DFT results

formula	space group	case	theory	γ_surf [J/m2]
SrFe2P4O14	P-1	(112) slab	r²SCAN	0.77
Cu2TlTe3	Cc	(13-1) slab	r2SCAN+rVV10	0.49
Zn3Te2Se	Cc	(33-1) slab	r²SCAN	0.34
InCa2	Pnma	(112) slab	GGA-PBEsol	0.72
Ru9CoMn3	P1	(1-20) slab	r²SCAN	2.45
Be2AuTi2	P4/mbm	(101) slab	GGA-PBEsol	2.68
V20FeSi4C7	Cmm2	(111) surface	r²SCAN	2.87
Cu2Pt3Sr	P6/mmm	(30-31) slab	r²SCAN	1.56
Magnéli phase V4O7	-	(120) slab	r²SCAN	1.03
FeIr3	I4/mmm	(111) surface	r²SCAN	2.67
CoYC2	Amm2	(102) slab, NSP calculation	r²SCAN	1.75
Rb2CuTaS4	Fddd	(012) surface	r2SCAN+rVV10	0.30